* oxygen vacancy with incorporated hydrogen near the interface between amorphous Al<sub>2</sub>O<sub>3</sub> and the amorphous InGaZnO<sub>4</sub> beneath it, 5.1 Å deep in a-Al<sub>2</sub>O<sub>3</sub>, measured from interface 1: HISS (remark: one site in one model; shallow levels aren't counted; the passivant doesn't stay bonded at the defect) stable charge state q at E<sub>F</sub> = E<sub>V</sub> (amorphous InGaZnO<sub>4</sub>) 3 e, equilibrium charge state at E<sub>F</sub> = E<sub>C</sub> in a-InGaZnO<sub>4</sub> 1 e